Relaxed structures from a DFT study of Ni on Zr's site at the coherent twin boundary through the cations on (111) in ZrN (Fm-3m)

They can include metastable forms and reference structures, such as a clean host or a free molecule. Learned potentials proposed many of the starting structures, and made any amorphous part.

A guest at one site (N126NiZr125), relaxed in r2SCAN:
252
Lattice="9.7285 0 0 -4.8643 8.4252 0 0 0 37.2119" pbc="T T T"
Ni 1.621 0.176 0.962
Zr 4.807 0.942 1.292
Zr 8.164 0.942 1.292
Zr 0.033 3.686 1.28
Zr 3.21 3.686 1.28
Zr 6.486 3.733 1.291
Zr -1.624 6.556 1.278
Zr 1.621 6.556 1.25
Zr 4.867 6.556 1.278
N -0.055 1.925 2.647
N 3.298 1.925 2.647
N 6.486 1.854 2.569
N -1.607 4.685 2.565
N 1.621 4.685 2.587
N 4.85 4.685 2.565
N -3.243 7.451 2.64
N -0.004 7.483 2.579
N 3.247 7.483 2.579
Zr 0.024 0.037 3.849
Zr 3.219 0.037 3.849
Zr 6.486 0.002 3.896
Zr 1.621 2.774 3.852
Zr 4.917 2.847 3.942
Zr 8.055 2.847 3.942
Zr -0.007 5.618 3.904
Zr 3.25 5.618 3.904
Zr 6.486 5.57 3.926
N 1.621 0.943 5.245
N 4.845 0.929 5.246
N 8.126 0.929 5.246
N 0.016 3.741 5.249
N 3.227 3.741 5.249
N -1.62 6.579 5.243
N 1.621 6.559 5.249
N 4.863 6.579 5.243
N 6.486 3.768 5.31
Zr 0 1.881 6.565
Zr 3.243 1.881 6.565
Zr 6.486 1.894 6.558
Zr -1.633 4.68 6.568
Zr 1.621 4.695 6.567
Zr 4.876 4.68 6.568
Zr -3.243 7.496 6.556
Zr 0.007 7.491 6.571
Zr 3.236 7.491 6.571
N 0.001 0.007 7.834
N 3.242 0.007 7.834
N 6.486 0.008 7.839
N -1.618 2.812 7.849
N 1.621 2.813 7.836
N 4.861 2.812 7.849
N -3.243 5.629 7.847
N -0.001 5.623 7.841
N 3.244 5.623 7.841
Zr 1.621 0.94 9.242
Zr 4.864 0.941 9.241
Zr 8.107 0.941 9.241
Zr 0.002 3.75 9.243
Zr 3.241 3.75 9.243
Zr -1.622 6.56 9.242
Zr 1.621 6.558 9.247
Zr 4.864 6.56 9.242
Zr 6.486 3.75 9.253
N -0.001 0.004 10.644
N 3.244 0.004 10.644
N 6.486 0.005 10.646
N -1.62 2.812 10.648
N 1.621 2.814 10.646
N 4.863 2.812 10.648
N -3.243 5.623 10.647
N 0 5.621 10.646
N 3.243 5.621 10.646
Zr 0 1.876 11.926
Zr 3.243 1.876 11.926
Zr 6.486 1.876 11.93
Zr -1.621 4.685 11.929
Zr 1.621 4.685 11.933
Zr 4.864 4.685 11.929
Zr -3.243 7.492 11.927
Zr 0 7.493 11.931
Zr 3.243 7.493 11.931
N 1.621 0.94 13.234
N 4.864 0.941 13.235
N 8.107 0.941 13.235
N -0.001 3.747 13.235
N 3.244 3.747 13.235
N 6.486 3.748 13.235
N -1.622 6.556 13.235
N 1.621 6.557 13.235
N 4.865 6.556 13.235
Zr 0 0.003 14.586
Zr 3.242 0.003 14.586
Zr 6.486 0.001 14.587
Zr -1.621 2.812 14.587
Zr 1.621 2.811 14.586
Zr 4.864 2.812 14.587
Zr -3.243 5.619 14.587
Zr 0.001 5.62 14.587
Zr 3.242 5.62 14.587
N 0 1.874 15.909
N 3.243 1.874 15.909
N 6.486 1.874 15.908
N -1.621 4.683 15.909
N 1.621 4.683 15.91
N 4.864 4.683 15.909
N -3.243 7.492 15.909
N 0 7.491 15.91
N 3.243 7.491 15.91
Zr 1.621 0.938 17.222
Zr 4.865 0.938 17.222
Zr 8.107 0.938 17.222
Zr 0 3.746 17.222
Zr 3.243 3.746 17.222
Zr 6.486 3.746 17.221
Zr -1.622 6.554 17.222
Zr 1.621 6.554 17.222
Zr 4.864 6.554 17.222
N 0 0.001 18.549
N 3.243 0.001 18.549
N 1.621 2.81 18.55
N 6.486 0.001 18.551
N -1.622 2.81 18.551
N 4.865 2.81 18.551
N -3.243 5.618 18.551
N 0 5.618 18.551
N 3.242 5.618 18.551
Zr 0 1.872 19.879
Zr 3.242 1.872 19.879
Zr 6.486 1.873 19.879
Zr -1.622 4.681 19.879
Zr 1.621 4.681 19.879
Zr 4.864 4.681 19.879
Zr -3.243 7.49 19.879
Zr -0.001 7.49 19.879
Zr 3.243 7.49 19.879
N 1.621 0.936 21.193
N 4.864 0.936 21.192
N 8.107 0.936 21.192
N 0 3.745 21.192
N 3.243 3.745 21.192
N 6.486 3.744 21.192
N -1.621 6.553 21.192
N 1.621 6.553 21.193
N 4.864 6.553 21.192
Zr 0 0 22.514
Zr 3.243 0 22.514
Zr 6.486 0 22.514
Zr -1.621 2.808 22.514
Zr 1.621 2.807 22.514
Zr 4.864 2.808 22.514
Zr -3.243 5.616 22.514
Zr -0.001 5.616 22.514
Zr 3.244 5.616 22.514
N 0 1.871 23.865
N 3.243 1.871 23.865
N 6.486 1.871 23.865
N -1.621 4.679 23.866
N 1.621 4.68 23.866
N 4.864 4.679 23.866
N -3.243 7.487 23.865
N 0.001 7.487 23.865
N 3.242 7.487 23.865
Zr 1.621 0.934 25.172
Zr 4.864 0.935 25.173
Zr 8.107 0.935 25.173
Zr -0.001 3.742 25.173
Zr 3.244 3.742 25.173
Zr 6.486 3.743 25.172
Zr -1.622 6.551 25.173
Zr 1.621 6.551 25.173
Zr 4.865 6.551 25.173
N -1.621 2.806 26.454
N 1.621 2.806 26.455
N 4.864 2.806 26.454
N -3.243 5.615 26.454
N 0.001 5.615 26.454
N 3.242 5.615 26.454
N -1.622 8.423 26.456
N 1.621 8.422 26.455
N 4.865 8.423 26.456
Zr 0 1.869 27.857
Zr 3.243 1.869 27.857
Zr 6.486 1.869 27.858
Zr -1.621 4.678 27.858
Zr 1.621 4.677 27.859
Zr 4.864 4.678 27.858
Zr -3.243 7.486 27.858
Zr 0 7.486 27.857
Zr 3.243 7.486 27.857
N 1.621 2.807 29.262
N 4.865 2.805 29.256
N 8.106 2.805 29.256
N -0.001 5.612 29.261
N 3.243 5.612 29.261
N 6.486 5.612 29.257
N -1.62 8.42 29.262
N 1.621 8.423 29.259
N 4.863 8.42 29.262
Zr 1.621 0.932 30.533
Zr 4.865 0.937 30.539
Zr 8.107 0.937 30.539
Zr -0.006 3.737 30.538
Zr 3.249 3.737 30.538
Zr 6.486 3.739 30.547
Zr -1.625 6.545 30.536
Zr 4.868 6.545 30.536
Zr 1.621 6.552 30.525
N 6.486 1.862 31.844
N -1.613 4.679 31.843
N 1.621 4.675 31.838
N 4.856 4.679 31.843
N 0 7.483 31.839
N 3.243 7.483 31.839
N 0.005 1.867 31.852
N 3.237 1.867 31.852
N -3.243 7.488 31.852
Zr 1.621 2.802 33.21
Zr 4.871 2.804 33.2
Zr 8.1 2.804 33.2
Zr 0.001 5.613 33.2
Zr 3.242 5.613 33.2
Zr 6.486 5.595 33.192
Zr -1.616 8.422 33.205
Zr 1.621 8.421 33.194
Zr 4.859 8.422 33.205
N 1.621 0.923 34.529
N 4.847 0.938 34.533
N 8.124 0.938 34.533
N 0.004 3.719 34.526
N 3.239 3.719 34.526
N 6.486 3.734 34.536
N -1.635 6.55 34.523
N 1.621 6.57 34.494
N 4.878 6.55 34.523
Zr 6.486 1.85 35.834
Zr -1.609 4.669 35.828
Zr 1.621 4.716 35.789
Zr 4.851 4.669 35.828
Zr -3.243 7.479 35.832
Zr 0.014 7.469 35.798
Zr 3.229 7.469 35.798
Zr 0.037 1.863 35.883
Zr 3.206 1.863 35.883
N 1.621 2.9 37.121
N 6.486 5.573 37.15
N -1.555 8.403 37.12
N 4.797 8.403 37.12
N 6.486 0.002 37.17
N 4.864 2.8 37.164
N 8.108 2.8 37.164
N -0.005 5.607 37.167
N 3.248 5.607 37.167

A guest at one site (N126NiZr125, net moment 0.8 μB), relaxed in r2SCAN:
252
Lattice="9.7285 0 0 -4.8643 8.4252 0 0 0 37.2119" pbc="T T T"
Zr 1.623 0.937 1.273
Zr 4.867 0.94 1.277
Zr 8.109 0.94 1.276
Zr -0.001 3.745 1.278
Zr 3.248 3.745 1.277
Zr 6.488 3.746 1.273
Zr -1.621 6.552 1.278
Zr 1.624 6.555 1.263
Zr 4.868 6.553 1.276
N 0.004 1.872 2.597
N 3.241 1.871 2.593
N 6.487 1.874 2.591
N -1.62 4.682 2.591
N 1.623 4.677 2.585
N 4.866 4.681 2.591
N -3.241 7.493 2.597
N -0.003 7.493 2.585
N 3.249 7.493 2.585
Zr 0.004 0.002 3.922
Zr 3.24 0.004 3.922
Zr 1.623 2.804 3.922
Zr 4.867 2.81 3.914
Zr 8.103 2.813 3.913
Zr 0.007 5.621 3.906
Zr 3.24 5.621 3.902
Zr 6.487 5.611 3.913
Zr 1.624 8.421 3.902
N 1.636 6.561 5.222
N 1.621 0.936 5.273
N 4.857 0.943 5.26
N 8.115 0.945 5.263
N -0.004 3.734 5.262
N 3.245 3.735 5.26
N 6.487 3.745 5.263
N -1.632 6.555 5.262
N 4.876 6.555 5.263
Zr 1.619 4.707 6.54
Zr 0.022 7.474 6.54
Zr 0.026 1.869 6.606
Zr 3.213 1.855 6.622
Zr 6.481 1.873 6.564
Zr -1.622 4.68 6.574
Zr 4.862 4.676 6.564
Zr -3.232 7.513 6.606
Zr 3.224 7.478 6.553
N 1.641 2.883 7.811
N 3.237 5.616 7.849
N -1.547 8.405 7.811
N 1.618 8.421 7.849
N 4.804 8.39 7.826
N -1.612 2.803 7.855
N 4.841 2.795 7.859
N -3.243 5.627 7.855
N -0.006 5.613 7.851
Ni 1.11 0.641 9.247
Zr 4.852 0.901 9.247
Zr 8.067 0.922 9.247
Zr 0.036 3.727 9.247
Zr 6.475 3.738 9.247
Zr 3.206 3.752 9.247
Zr 1.604 6.543 9.247
Zr 4.832 6.525 9.247
Zr -1.619 6.592 9.247
N -1.612 2.803 10.639
N 4.841 2.795 10.635
N -3.243 5.627 10.639
N -0.006 5.613 10.643
N 3.237 5.616 10.645
N 1.618 8.421 10.645
N 1.641 2.883 10.683
N -1.547 8.405 10.683
N 4.804 8.39 10.668
Zr 0.026 1.869 11.887
Zr 3.213 1.855 11.872
Zr 6.481 1.873 11.93
Zr -1.622 4.68 11.92
Zr 4.862 4.676 11.93
Zr -3.232 7.513 11.887
Zr 3.224 7.478 11.941
Zr 1.619 4.707 11.954
Zr 0.022 7.474 11.954
N 1.621 0.936 13.221
N 4.857 0.943 13.234
N 8.115 0.945 13.231
N -0.004 3.734 13.232
N 3.245 3.735 13.234
N 6.487 3.745 13.231
N -1.632 6.555 13.232
N 4.876 6.555 13.231
N 1.636 6.561 13.272
Zr 0.004 0.002 14.571
Zr 3.24 0.004 14.572
Zr 1.623 2.804 14.572
Zr 4.867 2.81 14.58
Zr 8.103 2.813 14.581
Zr 0.007 5.621 14.588
Zr 3.24 5.621 14.592
Zr 6.487 5.611 14.581
Zr 1.624 8.421 14.592
N 0.004 1.872 15.897
N 3.241 1.871 15.901
N 6.487 1.874 15.903
N -1.62 4.682 15.903
N 1.623 4.677 15.909
N 4.866 4.681 15.903
N -3.241 7.493 15.897
N -0.003 7.493 15.909
N 3.249 7.493 15.909
Zr 1.623 0.937 17.221
Zr 4.867 0.94 17.217
Zr 8.109 0.94 17.218
Zr -0.001 3.745 17.216
Zr 3.248 3.745 17.217
Zr 6.488 3.746 17.221
Zr -1.621 6.552 17.216
Zr 1.624 6.555 17.231
Zr 4.868 6.553 17.218
N 0.001 0.001 18.545
N 3.246 0.001 18.545
N 6.487 0.003 18.547
N -1.619 2.809 18.549
N 1.623 2.81 18.545
N 4.865 2.809 18.549
N -3.241 5.619 18.549
N 0.001 5.617 18.546
N 3.246 5.616 18.547
Zr 0.002 1.873 19.875
Zr 3.243 1.873 19.877
Zr 6.488 1.871 19.874
Zr -1.618 4.683 19.875
Zr 1.623 4.681 19.876
Zr 4.864 4.683 19.874
Zr -3.241 7.491 19.875
Zr 0.001 7.49 19.876
Zr 3.245 7.49 19.877
N 1.623 0.937 21.189
N 4.866 0.938 21.189
N 8.109 0.938 21.189
N 0.001 3.744 21.189
N 3.245 3.745 21.189
N 6.488 3.746 21.186
N -1.621 6.554 21.189
N 1.623 6.554 21.188
N 4.867 6.554 21.189
Zr 0.002 0.001 22.509
Zr 3.246 0.001 22.508
Zr 6.487 0.001 22.51
Zr -1.62 2.809 22.51
Zr 1.624 2.811 22.508
Zr 4.867 2.81 22.51
Zr -3.241 5.617 22.51
Zr 0.003 5.618 22.509
Zr 3.244 5.618 22.51
N 0.003 1.873 23.862
N 3.244 1.873 23.863
N 6.488 1.873 23.862
N -1.619 4.682 23.861
N 1.623 4.681 23.864
N 4.866 4.682 23.862
N -3.241 7.491 23.862
N 0.001 7.49 23.864
N 3.246 7.491 23.862
Zr 1.623 0.937 25.172
Zr 4.867 0.938 25.171
Zr 8.108 0.937 25.17
Zr 0.001 3.746 25.171
Zr 3.246 3.746 25.171
Zr 6.487 3.746 25.169
Zr -1.62 6.553 25.171
Zr 1.623 6.554 25.17
Zr 4.865 6.553 25.17
N 3.245 0.001 26.45
N 1.623 2.81 26.45
N 0.002 0.001 26.45
N 6.488 0.001 26.451
N -1.62 2.809 26.451
N 4.866 2.81 26.451
N -3.241 5.617 26.451
N 0.002 5.618 26.45
N 3.244 5.618 26.451
Zr 0.002 1.874 27.853
Zr 3.245 1.874 27.853
Zr 6.488 1.873 27.853
Zr -1.619 4.682 27.853
Zr 1.623 4.682 27.853
Zr 4.866 4.682 27.853
Zr -3.241 7.49 27.853
Zr 0.002 7.49 27.853
Zr 3.245 7.49 27.853
N 0.002 0.001 29.256
N 3.245 0.001 29.256
N 6.488 0.001 29.255
N -1.62 2.809 29.255
N 1.623 2.81 29.256
N 4.866 2.81 29.255
N -3.241 5.617 29.255
N 0.002 5.618 29.255
N 3.244 5.618 29.255
Zr 1.623 0.937 30.534
Zr 4.867 0.938 30.535
Zr 8.108 0.937 30.535
Zr 0.001 3.746 30.535
Zr 3.246 3.746 30.535
Zr 6.487 3.746 30.537
Zr -1.62 6.553 30.535
Zr 1.623 6.554 30.536
Zr 4.865 6.553 30.535
N 0.003 1.873 31.843
N 3.244 1.873 31.843
N 6.488 1.873 31.844
N -1.619 4.682 31.845
N 1.623 4.681 31.842
N 4.866 4.682 31.844
N -3.241 7.491 31.843
N 0.001 7.49 31.842
N 3.246 7.491 31.844
Zr 0.002 0.001 33.197
Zr 3.246 0.001 33.197
Zr 6.487 0.001 33.196
Zr -1.62 2.809 33.196
Zr 1.624 2.811 33.197
Zr 4.867 2.81 33.196
Zr -3.241 5.617 33.196
Zr 0.003 5.618 33.197
Zr 3.244 5.618 33.196
N 1.623 0.937 34.516
N 4.866 0.938 34.517
N 8.109 0.938 34.516
N 0.001 3.744 34.517
N 3.245 3.745 34.517
N 6.488 3.746 34.519
N -1.621 6.554 34.517
N 1.623 6.554 34.518
N 4.867 6.554 34.516
Zr 0.002 1.873 35.831
Zr 3.243 1.873 35.829
Zr 6.488 1.871 35.831
Zr -1.618 4.683 35.831
Zr 1.623 4.681 35.829
Zr 4.864 4.683 35.831
Zr -3.241 7.491 35.831
Zr 0.001 7.49 35.829
Zr 3.245 7.49 35.828
N 0.001 0.001 37.161
N 3.246 0.001 37.161
N 6.487 0.003 37.159
N -1.619 2.809 37.157
N 1.623 2.81 37.161
N 4.865 2.809 37.157
N -3.241 5.619 37.157
N 0.001 5.617 37.16
N 3.246 5.616 37.159

A guest at one site (N126NiZr125, net moment 1.1 μB), relaxed in r2SCAN:
252
Lattice="9.7285 0 0 -4.8643 8.4252 0 0 0 37.2119" pbc="T T T"
Zr 1.619 0.935 1.276
Zr 4.863 0.937 1.278
Zr 8.105 0.937 1.278
Zr -0.003 3.742 1.278
Zr 3.243 3.743 1.278
Zr 6.482 3.742 1.274
Zr -1.625 6.551 1.278
Zr 1.62 6.552 1.265
Zr 4.863 6.551 1.278
N 0 1.871 2.596
N 3.24 1.871 2.596
N 6.486 1.871 2.593
N -1.624 4.679 2.59
N 1.617 4.675 2.588
N 4.864 4.682 2.593
N -3.244 7.49 2.596
N -0.007 7.488 2.588
N 3.243 7.489 2.59
Zr 0.002 0.001 3.92
Zr 3.237 0.002 3.925
Zr -1.623 2.811 3.917
Zr 1.62 2.803 3.925
Zr 4.868 2.811 3.914
Zr -3.242 5.614 3.917
Zr 0.001 5.618 3.91
Zr 3.235 5.613 3.907
Zr 1.614 8.42 3.907
N 1.607 6.545 5.228
N 1.622 0.936 5.273
N 4.859 0.944 5.265
N 8.114 0.938 5.26
N -0.001 3.731 5.266
N 3.247 3.736 5.265
N 6.487 3.745 5.261
N -1.634 6.559 5.266
N 4.869 6.558 5.26
Zr 3.212 7.471 6.542
Zr 0.022 1.846 6.616
Zr 3.235 1.868 6.594
Zr 6.494 1.877 6.567
Zr -1.618 4.683 6.565
Zr 1.621 4.696 6.552
Zr 4.873 4.686 6.567
Zr -3.255 7.521 6.616
Zr 0.014 7.481 6.552
N 6.489 0 7.85
N 1.623 2.829 7.849
N 3.244 5.619 7.85
N -1.603 8.416 7.849
N 4.785 8.379 7.803
N -1.597 2.798 7.86
N 4.873 2.813 7.85
N -3.24 5.643 7.86
N 0.001 5.617 7.854
Zr 4.893 0.93 9.247
Zr 8.124 0.898 9.247
Ni 2.195 1.267 9.247
Zr 0.024 3.759 9.247
Zr 3.252 3.772 9.247
Zr 6.502 3.754 9.247
Zr -1.597 6.566 9.247
Zr 1.624 6.555 9.247
Zr 4.84 6.587 9.247
N 6.489 0 10.644
N -1.597 2.798 10.634
N 1.623 2.829 10.645
N 4.873 2.813 10.643
N -3.24 5.643 10.634
N 0.001 5.617 10.64
N 3.244 5.619 10.644
N -1.603 8.416 10.645
N 4.785 8.379 10.691
Zr 0.022 1.846 11.878
Zr 3.235 1.868 11.9
Zr 6.494 1.877 11.927
Zr -1.618 4.683 11.929
Zr 1.621 4.696 11.941
Zr 4.873 4.686 11.927
Zr -3.255 7.521 11.878
Zr 0.014 7.481 11.941
Zr 3.212 7.471 11.952
N 1.622 0.936 13.221
N 4.859 0.944 13.229
N 8.114 0.938 13.234
N -0.001 3.731 13.228
N 3.247 3.736 13.229
N 6.487 3.745 13.233
N -1.634 6.559 13.228
N 4.869 6.558 13.234
N 1.607 6.545 13.266
Zr 0.002 0.001 14.574
Zr 3.237 0.002 14.569
Zr -1.623 2.811 14.577
Zr 1.62 2.803 14.569
Zr 4.868 2.811 14.58
Zr -3.242 5.614 14.577
Zr 0.001 5.618 14.584
Zr 3.235 5.613 14.587
Zr 1.614 8.42 14.587
N 0 1.871 15.898
N 3.24 1.871 15.898
N 6.486 1.871 15.901
N -1.624 4.679 15.904
N 1.617 4.675 15.906
N 4.864 4.682 15.901
N -3.244 7.49 15.898
N -0.007 7.488 15.906
N 3.243 7.489 15.904
Zr 1.619 0.935 17.218
Zr 4.863 0.937 17.216
Zr 8.105 0.937 17.216
Zr -0.003 3.742 17.216
Zr 3.243 3.743 17.216
Zr 6.482 3.742 17.22
Zr -1.625 6.551 17.216
Zr 1.62 6.552 17.229
Zr 4.863 6.551 17.216
N 3.241 -0.001 18.544
N 6.483 0.001 18.546
N 1.62 2.808 18.544
N 4.861 2.806 18.548
N 8.106 2.807 18.546
N -0.004 5.615 18.544
N 3.242 5.614 18.546
N 6.484 5.617 18.546
N 4.862 8.424 18.544
Zr -0.002 1.871 19.874
Zr 3.241 1.871 19.874
Zr 6.484 1.869 19.873
Zr -1.622 4.68 19.874
Zr 1.619 4.68 19.876
Zr 4.861 4.681 19.873
Zr -3.245 7.488 19.874
Zr -0.002 7.487 19.876
Zr 3.241 7.488 19.874
N 1.62 0.935 21.187
N 4.862 0.936 21.187
N 8.106 0.935 21.188
N -0.002 3.742 21.188
N 3.241 3.743 21.187
N 6.483 3.743 21.186
N -1.624 6.552 21.188
N 1.62 6.552 21.187
N 4.863 6.552 21.188
Zr 3.241 -0.001 22.509
Zr 1.62 2.807 22.509
Zr 4.862 2.807 22.51
Zr 8.105 2.808 22.509
Zr -0.002 5.616 22.508
Zr 3.241 5.615 22.509
Zr 6.484 5.615 22.509
Zr 1.619 8.424 22.509
Zr 4.863 8.424 22.508
N -0.001 1.871 23.862
N 3.24 1.871 23.862
N 6.484 1.871 23.861
N -1.623 4.68 23.861
N 1.619 4.68 23.862
N 4.863 4.68 23.861
N -3.245 7.489 23.862
N -0.002 7.488 23.862
N 3.242 7.488 23.863
Zr 1.62 0.935 25.171
Zr 4.863 0.936 25.17
Zr 8.104 0.936 25.17
Zr -0.002 3.744 25.17
Zr 3.242 3.744 25.17
Zr 6.483 3.743 25.169
Zr -1.623 6.551 25.17
Zr 1.62 6.552 25.17
Zr 4.862 6.551 25.17
N 1.62 2.807 26.45
N -1.623 8.424 26.45
N 4.862 8.424 26.45
N 4.863 2.807 26.451
N 8.105 2.808 26.45
N -0.002 5.616 26.45
N 3.241 5.616 26.45
N 6.484 5.615 26.45
N 1.619 8.424 26.45
Zr -0.002 1.872 27.853
Zr 3.242 1.872 27.853
Zr 6.484 1.871 27.853
Zr -1.623 4.68 27.853
Zr 1.62 4.68 27.853
Zr 4.862 4.68 27.853
Zr -3.244 7.488 27.853
Zr -0.002 7.488 27.853
Zr 3.241 7.488 27.853
N 1.62 2.807 29.256
N 4.863 2.807 29.255
N 8.105 2.808 29.256
N -0.002 5.616 29.255
N 3.241 5.616 29.256
N 6.484 5.615 29.256
N -1.623 8.424 29.256
N 1.619 8.424 29.256
N 4.862 8.424 29.256
Zr 1.62 0.935 30.535
Zr 4.863 0.936 30.536
Zr 8.104 0.936 30.535
Zr -0.002 3.744 30.536
Zr 3.242 3.744 30.536
Zr 6.483 3.743 30.537
Zr -1.623 6.551 30.536
Zr 1.62 6.552 30.536
Zr 4.862 6.551 30.535
N -0.001 1.871 31.844
N 3.24 1.871 31.844
N 6.484 1.871 31.845
N -1.623 4.68 31.844
N 1.619 4.68 31.843
N 4.863 4.68 31.845
N -3.245 7.489 31.844
N -0.002 7.488 31.843
N 3.242 7.488 31.843
Zr 3.241 -0.001 33.197
Zr 1.62 2.807 33.197
Zr 4.862 2.807 33.196
Zr 8.105 2.808 33.197
Zr -0.002 5.616 33.197
Zr 3.241 5.615 33.197
Zr 6.484 5.615 33.197
Zr 1.619 8.424 33.197
Zr 4.863 8.424 33.198
N 1.62 0.935 34.518
N 4.862 0.936 34.519
N 8.106 0.935 34.518
N -0.002 3.742 34.518
N 3.241 3.743 34.519
N 6.483 3.743 34.52
N -1.624 6.552 34.518
N 1.62 6.552 34.518
N 4.863 6.552 34.518
Zr -0.002 1.871 35.831
Zr 3.241 1.871 35.832
Zr 6.484 1.869 35.833
Zr -1.622 4.68 35.832
Zr 1.619 4.68 35.83
Zr 4.861 4.681 35.833
Zr -3.245 7.488 35.831
Zr -0.002 7.487 35.83
Zr 3.241 7.488 35.832
N 3.241 -0.001 37.161
N 6.483 0.001 37.16
N 1.62 2.808 37.161
N 4.861 2.806 37.158
N 8.106 2.807 37.159
N -0.004 5.615 37.161
N 3.242 5.614 37.16
N 6.484 5.617 37.159
N 4.862 8.424 37.162
